[HSE06@PBE] tetragonal gallium orthotantalate (GaTaO4) (I4_1/amd, No. 141), (110) surface, 9.1 Å slab: electron affinity χ = 3.74 eV
[DFT-PBEsol] cubic Al4 As1 Sb3 (P-43m, No. 215), Te-for-Sb substitution (Te_Sb), substitution level 1/12: ΔE_sub = 0.39 eV
[DFT-PBEsol] orthorhombic Sc1 Si2 V1 (010) surface (Pmc2_1, No. 26), 10.1 Å slab: calculated bandgap energy = 0.00 eV
[PET-MAD-S 1.6 (machine-learned potential)] hexagonal C2 Ga1 V1 (P6_3mc, No. 186): modulus of rigidity (Hill average) = 70.34 GPa, VRH-averaged elastic modulus E = 185.7 GPa, second-order elastic constant C11 = 290.7 GPa, second-order elastic constant C12 = 136.2 GPa, second-order elastic constant C13 = 112.4 GPa, second-order elastic constant C33 = 253.6 GPa
[DFT-PBEsol] Pb4 Se1 Te3, two-dimensional structure: ionization potential (IP) = 4.51 eV
[DFT-PBE] orthorhombic Hf3 Nb1 O8 (Pmm2, No. 25), neutral H interstitial (H_i), 24-atom simulation cell (remark: doubtful): DOS near EF (about ±0.4 eV) = 0.173 states/eV per atom
[DFT-PBEsol] YAl3N4 (C2/m), (100) surface, 9.9 Å film (remark: doubtful: it includes the strain energy of another functional's geometry): surface energy per unit area = 2.13 J/m^2
[optB88-vdW] orthorhombic hafnium titanate (HfTiO4) (P2_12_12, No. 18), Nb-for-Ti substitution (Nb_Ti), substitution level 1/4 (remark: doubtful: it includes the strain energy of another functional's geometry): ΔE_sub = 1.99 eV
[DFT-PBE] wurtzite boron monoarsenide (P6_3mc, No. 186), Sn-for-As substitution (Sn_As), -2% biaxial strain in the (0001) plane, 1/18 doping: ΔE_sub = 2.25 eV
[RPBE] orthorhombic vanadium oxymonochloride (VOCl) (Pmmn, No. 59), two-dimensional structure, 2 layers thick: total magnetic moment per atom = 0.67 μ_B/atom
[DFT-PBEsol] tetragonal Ga1 In1 N4 Sc2 (110) surface (P4/mmm, No. 123), 9.0 Å slab: ionization potential (IP) = 4.07 eV
[DFT-PBE] hcp Ru (P63/mmc), (0001) surface, 12.9 Å film: surface energy per unit area = 2.60 J/m^2
[DFT-r2SCAN] orthorhombic Al1 Ga1 In1 P3 (010) surface (Imm2, No. 44), 4.0 Å slab: surface energy per unit area = 0.69 J/m^2
[PBE0@PBE] orthorhombic O4 Si1 Sn1 (010) surface (Cmmm, No. 65), 12.9 Å slab: calculated bandgap energy = 3.99 eV
[PET-OMAD-S (machine-learned potential)] trigonal C4 Si2 Ta1 Ti5 (P3m1, No. 156): bulk elastic modulus = 189 GPa
[vdW-DF-cx] AgAl3 (C2/m), (001) surface, 14.9 Å film (remark: doubtful: it includes the strain energy of another functional's geometry): surface energy per unit area = 1.09 J/m^2
[PET-OMat-S+D3(BJ) (machine-learned potential)] trigonal I1 P1 Zr1 (P3m1, No. 156), two-dimensional structure, 3 layers thick: energy of cleavage = 0.50 J/m^2
[DFT (LDA)] β-tritin tetranitride, Ga-for-Sn substitution (Ga_Sn), substitution level 1/12 (remark: doubtful): total magnetization of the cell = 0.149 μ_B, largest single-site spin moment (m_max) = 0.086 μ_B
[MACE-MPA-0 (machine-learned potential)] orthorhombic Ge1 O8 Ti1 Zr2 (Pmmm, No. 47): formation energy from the elements = -2.93 eV/atom
[DFT-PBEsol] hexagonal trisilver arsenide (Ag3As) (P6_3cm, No. 185), neutral vacant Ag site (Va_Ag) (site 3 of 4), 24-atom simulation cell: mean radial shift ⟨Δr⟩ of the defect's first neighbours (negative if inward) = -0.029 Å, displacement d_max of the most displaced host atom = 0.333 Å
[BLYP] beta-divanadium hydride (C2/m, No. 12), Bi-for-vanadium substitution (Bi_V), substitution level 1/24: DOS near EF (about ±0.4 eV) = 0.666 states/eV per atom
[PBEsol+D3(BJ)] trigonal dimagnesium silicate (Mg2SiO4) (P-3m1, No. 164), N-for-O substitution (N_O) (site 2 of 2), doped with 12.5% nitrogen: total magnetization of the cell = 1 μ_B, largest single-site spin moment (m_max) = 0.266 μ_B
[PBE+D3] trigonal Au1 Cu1 Sn2 (P-3m1, No. 164): DOS near EF (about ±0.2 eV) = 0.320 states/eV per atom, mean Fermi speed = 11.41 10⁵ m/s
[DFT-PBEsol] tetragonal Ir1 La1 P1 (I4_1md, No. 109): average volume per atom = 20.1 Å³/atom